Q: What does LDA give for the (1 0 0) surface of tetragonal AlAg in P4/mmm, #123 (slab thickness = 12.8 Å) (remark: doubtful: it includes the strain energy of another functional's geometry)?
A: The specific surface energy is 1.18 J m-2.

Q: What does HSE06 give for the Cu_Ni defect (site 1 of 3) in hexagonal Ni7Ta in P-6m2, #187 (site fraction 1/21)?
A: The D(E) averaged from about 0.4 eV below to about 0.4 eV above EF is 0.555 states/eV per atom.

Task: estimate the PBEsol result for orthorhombic PtLaSi2 in Cmcm, #63.
Answer: D(E) averaged from about 0.4 eV below to about 0.4 eV above EF 0.364 states/eV per atom, modulus of rigidity (Hill average) 63.69 GPa, aggregate Young's modulus Y (VRH) 163.9 GPa, VRH Poisson's ratio 0.286, isotropic aggregate VP 5.024 km/s and speed of sound (shear waves, polycrystal) 2.748 km/s

Q: What does r²SCAN+rVV10 give for the (0 1 0) surface of orthorhombic WNb in Cmmm, #65 (slab thickness = 9.1 Å)?
A: The D(E) averaged from about 0.2 eV below to about 0.2 eV above EF is 0.796 states/eV per atom.